DFT results

Calculations on hexagonal AlBN2 [#187] (P = 2 GPa) with PW91 yield an average electron effective mass of 0.68 m₀. Calculations on hexagonal RuGe [#194] (starting from the wurtzite structure) with r2SCAN meta-GGA yield a total-energy difference E − E_P213 of 493.1 meV per atom. With DFT (PBEsol), we obtain for Ba3B2As4 [P212121] an average electron effective mass of 0.70 m₀. With rVV10, we obtain for rhombohedral MoTi4V2N7 [#160] (constrained to the ZrTi4V2N7 lattice) a density of electronic states g(E) within roughly 0.4 eV on either side of the Fermi level of 0.584 states/eV per atom.